With PET-OMAD-S (machine-learned potential), we obtain for a neutral silver vacancy (V_Ag) in AgPt5 [No. 123] (24-atom supercell, Pt-rich conditions) a ΔEf of 1.45 eV.
With r²SCAN, we obtain for Cl6RbV [No. 12] (remark: doubtful) a CBM effective mass of 2.31 m₀.
With GGA-PBEsol, we obtain for a sulfur-on-selenium substitution (S_Se) (site 2 of 3) in GeNa2Se3 [No. 14] (1/12 substitution) an energy of substitution of -0.19 eV.
Calculations on an atomically thin sheet of S3TeW2 [No. 10] (2-layer slab) with r2SCAN+D3(BJ)-ATM+SOC yield a conduction band minimum below the vacuum level of 4.49 eV.